First-principles data

Task: estimate the OFR2 result for MgCdSeTe in R3m (remark: doubtful: it includes the strain energy of another functional's geometry).
Answer: E_form -0.83 eV atom⁻¹

Q: What does HSE06 hybrid DFT give for SrYAuSe3 in No. 63?
A: The E_form is -1.66 eV atom⁻¹.

Q: What does MS-B86bl give for V4MoIr5 in No. 123 (remark: doubtful: it includes the strain energy of another functional's geometry)?
A: The E_form is -0.51 eV atom⁻¹.

Q: What does r2SCAN meta-GGA give for MnAu6Ag2 in C2/m (remark: doubtful: it includes the strain energy of another functional's geometry)?
A: The E_form is -0.14 eV atom⁻¹.